{"formula": "Zr3O2S", "sg": "P63/mmc, hexagonal", "xc": "LDA", "computed band gap [eV]": 0.00}
{"formula": "Ti4HfC4", "sg": "I4/m", "xc": "r2SCAN", "volume [Å³/atom]": 11.8}